Simulation summary

LAK on r²SCAN geometries gives a Ga atom (neighbours O at 1.82, 1.84, 1.84 and 1.87 Å; nearest metal Ga at 3.08 Å; 4.58 Å from the defect) at an O vacancy holding one H (charge 0; as H on metal; the missing O was bonded to 1 In, 1 Ga and 1 Zn; nearest metals In at 1.5 Å, Ga at 1.8 Å, Zn at 2.2 Å, Zn at 3.4 Å and Zn at 3.5 Å) in a-InGaZnO<sub>4</sub> at a low density of 5.24 g/cm³ (remark: not checked against measurements; a learned potential made the glass; the isotropic part lacks core polarization; this form is never the stable one in HSE06) a Ga-69 isotropic HFCC of 77.6 MHz, a principal value of A(⁶⁹Ga) with the smallest magnitude of 73.6 MHz, an intermediate-magnitude principal value of the ⁶⁹Ga hyperfine tensor of 74.0 MHz and a largest-magnitude principal value of the ⁶⁹Ga hyperfine tensor of 85.1 MHz.
a mean-field microkinetic model on optB88-vdW//rev-vdW-DF2 (worse than guessing on published processes) predicts that thermal ALD of NiSi on Ni/Si-terminated NiSi(010) (axes b < a < c) from Ni(CH<sub>2</sub>CHCH<sub>2</sub>)<sub>2</sub>, then Si<sub>2</sub>H<sub>6</sub> (doses: 10 Pa for 2 s then 100 Pa for 10 s, with 5 s purges) (remark: this model missed its lab check; growth from the precursor alone may be false; the precursor already loosens a ligand as it lands; the model has no sink for the precursor's carbon, so any that stays limits growth; saturation is unsure, as dense layers rebuild the surface; near this end, the deposit may be partly another silicide or the metal) has an ALD window lower temperature limit, 50–400 °C scan of 50 °C.
r2SCAN predicts that an O atom (bonded to 1 Ga and 3 Zn; 3.41 Å from the defect) at an O vacancy holding two H (charge 0; as two H on metals; the missing O was bonded to 2 Ga and 1 Zn; nearest metals Zn at 1.7 Å, Ga at 2.3 Å, Ga at 2.3 Å, Zn at 3.4 Å and Ga at 3.4 Å) in a-Ga-Zn-O (cation ratio Ga:Zn = 1:2) (remark: such values missed their lab check; a learned potential made the glass) has a ¹⁷O C_Q of 2.00 MHz and a quadrupolar asymmetry parameter η<sub>Q</sub> of 0.70.
ωB97M-V/C-PCM//B3LYP-D4 gives the OH⁻-induced splitting of the Si–N bond of the water-solvated silicon nitride cluster Si(OH)<sub>3</sub>-NHSi(NH<sub>2</sub>)<sub>3</sub> (3 additional explicit H₂O, etchant at 1 mol L⁻¹, associative reaction path) (remark: this method missed its lab check) a relative Gibbs energy of the pre-reactive complex (25 °C, separated reactants as zero) of 8.1 kJ/mol, a ΔG of TS1 for Si-O bond formation at 25 °C with respect to the separate reactants of 43.7 kJ/mol, a free-energy difference at 25 °C (first intermediate, an adduct, minus separated reactants) of 25.6 kJ/mol, a ΔG‡(TS2, H transfer) measured from the separated reactants at 25 °C of 55.7 kJ/mol, a Gibbs free energy change from the separated reactants to the second intermediate, an adduct, at 25 °C of 35.9 kJ/mol and a TS3 free energy vs. free reactants (H transfer with Si-N bond rupture, 25 °C) of 35.5 kJ/mol.